Simulation summary

Formula  Symmetry  Case  Functional  Mean atomic volume [Å³ per atom]
O4SiSn  Cmmm  -0.5% uniaxial strain parallel to [100]  PBE  10.2
GaAl2As3 (gallium aluminum arsenide)  P3m1  -2% equibiaxial strain in (11-20)  PBEsol  22.4